crystal, space group, case, functional, result
Y3AgGa2, P4/mmm, -, hybrid DFT (HSE06), frequency of the lowest Γ-point optical mode (negative values denote imaginary frequencies) 73.87 cm^-1
Cs₃RbBr₄, "Cmmm, no. 65", +3% axial strain along [001] at fixed cross-section, DFT (PBEsol), frequency of the lowest Γ-point optical mode (negative values denote imaginary frequencies) 25.20 cm^-1; mean clamped-ion dielectric constant 2.596; long-wavelength index of refraction (isotropic average) 1.611
Ga₃B₂Sb₅, "Imm2, no. 44", -, DFT (PBEsol), frequency of the lowest Γ-point optical mode (negative values denote imaginary frequencies) 45.27 cm^-1
Be₂Cd₃STe₄, "Imm2, no. 44", at p = 4 GPa, DFT (PBEsol), frequency of the lowest Γ-point optical mode (negative values denote imaginary frequencies) 18.35 cm^-1
Ga4NPAs2, Amm2, -, PET-MAD-S 1.6 (machine-learned potential), frequency of the lowest Γ-point optical mode (negative values denote imaginary frequencies) 68.63 cm^-1
Ga3AlN4, I-42m, +1.2% biaxial strain in the (001) plane, DFT (PBEsol), frequency of the lowest Γ-point optical mode (negative values denote imaginary frequencies) 204.3 cm^-1; average lattice thermal conductivity at 300 K 102.1 W/(m·K); κL perpendicular to c at 300 K 103.9 W/(m·K); lattice thermal conductivity κL along c at 300 K 98.45 W/(m·K); direction-averaged lattice contribution to the thermal conductivity at 300 K with every element isotopically pure 110.4 W/(m·K)
Mg₄ZnCdO₆, "C2/m, no. 12", -, DFT (PBEsol), frequency of the lowest Γ-point optical mode (negative values denote imaginary frequencies) 112.2 cm^-1; mean clamped-ion dielectric constant 3.998; long-wavelength index of refraction (isotropic average) 2.000
YAgZrS₄, "Imma, no. 74", -, DFT (r2SCAN), frequency of the lowest Γ-point optical mode (negative values denote imaginary frequencies) 52.36 cm^-1; average lattice thermal conductivity at 300 K 2.056 W/(m·K); direction-averaged lattice contribution to the thermal conductivity at 300 K with every element isotopically pure 2.061 W/(m·K)